First-principles data

r2SCAN+rVV10 gives a surface Zn atom (bonded to 4 O, and to Cl of the adsorbate; 1.2 Å below the adsorbate-free surface's top heavy atom) beside reacted TaCl5 (split into Cl4Ta (on O and Zn) and Cl (on Zn)) on hydroxylated (0001) surface of wurtzite ZnO with 5.6 bridging OH groups per nm² (coverage 0.92 × 10¹⁴ cm⁻²) (remark: the slab has an unscreened polarization field; other products may be lower) a smallest bond length d(Zn–O) of 1.99 angstrom, a maximum Zn–O bond length of 2.17 angstrom and a d(Zn–Cl_ads) of 2.61 angstrom.